DFT results

monoclinic Cu4Fe2SiGeS8 (Pm) by HISS -> hole mass (harmonic mean over directions) 0.654 m_e, largest spin moment on one atom 3.592 μB
tetragonal MgZnCuInS4 (I-4) by DFT (r2SCAN) -> hole mass (harmonic mean over directions) 0.620 m_e, highest zone-centre vibration of the computed cell 352.8 cm⁻¹, energy of mixing from Mg2CuInS4 and Zn2CuInS4 in the I-42m structure 1.206 meV/atom
monoclinic CdHg2ZnTe2S2 (Cm) by hybrid DFT (HSE06) -> hole mass (harmonic mean over directions) 0.179 m_e, energy of mixing from CdHg2ZnTe4 and CdHg2ZnS4 in the Cm structure 52.63 meV/atom
triclinic Y3CuS6 (yttrium copper sulfide) (P-1) by DFT (r2SCAN) (remark: doubtful: the gap is so narrow that the bands may be inverted) -> hole mass (harmonic mean over directions) 0.524 m_e